First-principles data

formula	space group	functional	result
Nb2MnRu	P4/mmm	r2SCAN meta-GGA	electric field gradient V_zz at Nb -0.31 ×10²¹ V/m²; (V_xx − V_yy)/V_zz at the Nb site 0.00; magnitude of the Nb quadrupole coupling constant 2.43 MHz; highest Nb NQR frequency 0.405 MHz; electric field gradient V_zz at Mn 0.63 ×10²¹ V/m²; (V_xx − V_yy)/V_zz at the Mn site 0.00
Cu2PdSi	I-4m2	r2SCAN meta-GGA	electric field gradient V_zz at Pd 1.01 ×10²¹ V/m²; (V_xx − V_yy)/V_zz at the Pd site 0.00; magnitude of the Pd quadrupole coupling constant 16.2 MHz; highest Pd NQR frequency 4.85 MHz; electric field gradient V_zz at Si -0.60 ×10²¹ V/m²; (V_xx − V_yy)/V_zz at the Si site 0.00